{"compound": "zinc-blende aluminum phosphide", "space_group": "F4̄3m", "system": "+0.5% (110) biaxial strain", "method": "SevenNet-0 (machine-learned potential)", "strain energy per atom [meV per atom]": 0.447, "average in-plane stress (tensile positive) [GPa]": 0.692}
{"compound": "Sr₂PtAl", "space_group": "R3m", "system": "-2% [112̄0] uniaxial strain", "method": "DFT-PBEsol", "average volume per atom [Å3/atom]": 33}
{"compound": "Ni₂AgCuIn₂", "space_group": "P3m1", "system": "-1% (112̄0) biaxial strain", "method": "DFT (LDA)", "average volume per atom [Å3/atom]": 14}
{"compound": "KNa₂LaI₆", "space_group": "R3", "method": "DD-RSH-CAM", "calculated band gap [eV]": 5.9}
{"compound": "BaP₃", "space_group": "P2₁/c", "method": "DFT-HSE06", "calculated band gap [eV]": 2.1}
{"compound": "Ba₃MgO", "space_group": "Pm3̄m", "method": "optB88-vdW", "E_f [eV per atom]": -1.2}
{"compound": "Hf₄Au₄In₃Ga", "space_group": "P4̄3m", "method": "DFT-HSE06", "maximum zone-centre phonon frequency ω_max of the modelled cell [cm-1]": 183.8, "E_mix (ref. HfAuIn and HfAuGa, both F4̄3m) [meV per atom]": 8.308}
{"compound": "CdHfN₂", "space_group": "R3̄m", "method": "DFT-HSE06", "calculated band gap [eV]": 1.5}
{"compound": "Zr₃W₃Ge₂Si", "space_group": "P6̄2m", "method": "DFT (LDA)", "remark": "doubtful: it includes the strain energy of another functional's geometry", "E_f [eV per atom]": -0.5}
{"compound": "Na2AgInSe2", "space_group": "P-6m2", "method": "DFT-PBEsol", "c33 [GPa]": 29.70, "c44 [GPa]": 13.00, "polycrystalline Poisson's ratio ν (Hill average)": 0.389, "isotropic aggregate V_P [km s⁻¹]": 2.950, "polycrystalline transverse sound velocity [km s⁻¹]": 1.257, "elastic Debye temperature θ_D [K]": 149.3}
{"compound": "Hf₃Ge₃N₈", "space_group": "R3̄m", "system": "(112̄0) in-plane biaxial strain of +3%, no out-of-plane cell relaxation", "method": "DFT-r2SCAN", "mean nearest-neighbour distance [Å]": 2.060, "shortest Hf–X distance (X in the first shell) [Å]": 2.035, "maximum first-shell bond length around hafnium [Å]": 2.242}
{"compound": "Hf₄ZnGaC₂", "space_group": "P6̄m2", "method": "DFT-PBEsol", "crystallographic density D_x [g/cm^3]": 11.37, "mean nearest-neighbour distance [Å]": 2.419, "cell parameter a [Å]": 3.243, "c-axis length [Å]": 13.99, "avg. NN distance at the C site (6 neighbors) [Å]": 2.251}